With r²SCAN+rVV10, we obtain for SrCuAgSb2 [I-4m2] a luminous transmittance of a 10 nm thick film of 32 %.
With r²SCAN+rVV10, we obtain for MgGaTe3 [P21/m] a luminous transmittance of a 10 nm thick film of 67 %.
With r²SCAN, we obtain for Ba<sub>2</sub>Pt<sub>5</sub>Ga<sub>4</sub> [No. 69] a luminous transmittance of a 10 nm thick film of 38 %.
Calculations on Li<sub>2</sub>Sb [No. 190] with r²SCAN yield a luminous transmittance of a 10 nm thick film of 53 %.